Computed values

formula & symmetry & method & highest magnetic moment on any atom [Bohr magnetons] & μ_0M_s [T] & unsigned degree of spin polarisation at EF [%] & energy of the lowest non-ferromagnetic order relative to the ferromagnetic state [meV per magnetic atom] \\
\hline
Hf-Ni-Be compound Hf₃Ni₂Be₇ & R3̄m, No. 166 & r²SCAN & 0.39 & 0.16 & 20 & 10 \\
lithium calcium europium silicide Li₄CaEuSi₂ & R3̄m, No. 166 & r²SCAN+rVV10 & 6.81 & 0.57 & 90 & 5 \\
Y-Fe-Co compound YFe₂Co₃ & P6/mmm, No. 191 & r²SCAN & 2.82 & 1.32 & 48 & 134 \\
GdAlSi2 & P-3m1 & r²SCAN & 7.09 & 0.00 & 0.0 & -28 \\